Simulation summary

Pt2Sn3 in #194, substitutional lutetium on the tin site (Lu_Sn) (10-fold site), 16.7% Lu-doped by GGA-PBEsol => DOS near EF (about ±0.4 eV) 0.295 states/eV per atom
PtSSb in #198, substitutional bromine on the sulfur site (Br_S), 1 out of 8 by BEEF-vdW => DOS near EF (about ±0.4 eV) 0.402 states/eV per atom
Cd2SnO4 in Pbam, (010) surface, 9.9 Å film by r²SCAN => IP 6.05 eV
BaLaNi2As2 in P-3m1, Pb substituting for As, 1 in 8 by HSE => DOS near EF (about ±0.4 eV) 0.379 states/eV per atom
Ca3PClIBr in Pmmm by r²SCAN => Debye temperature ΘD from the average sound velocity 303.6 K
Mo2Ti3 in #166 by r²SCAN+SOC => volume per atom 16.2 Å³ per atom
Ca3Hf4O12Sr in #6, substitutional antimony on the calcium site (Sb_Ca) (site 2 of 3), 1 out of 6 by SevenNet-l3i5 (machine-learned potential) => substitution energy 5.96 eV
AsRhS in #198 by HSE => volume per atom 16.0 Å³ per atom
Rh2SnTi in #139, substitutional manganese on the titanium site (Mn_Ti), 1 out of 8 by GGA-PBEsol => DOS near EF (about ±0.4 eV) 0.553 states/eV per atom, spin polarisation near the Fermi level 6.30 %, total spin magnetic moment of the cell 4.238 Bohr magnetons, highest spin magnetic moment among all atomic sites 3.732 Bohr magnetons
CdI2-type S2Si in #164, substitutional molybdenum on the silicon site (Mo_Si), 1 out of 9 by DFT-LDA (remark: doubtful) => total spin magnetic moment of the cell 0.236 Bohr magnetons, highest spin magnetic moment among all atomic sites 0.227 Bohr magnetons
LiPo2Y in #166, neutral vacancy on the yttrium sublattice (V_Y), cell size N_atoms = 28 by GGA-PBEsol (remark: doubtful) => total spin magnetic moment of the cell 0.981 Bohr magnetons
(100)-oriented CaNb2O6Sr surface in #121, 8.4 Å thin film by MACE-MPA-0 (machine-learned potential) => surface energy 0.95 J m⁻²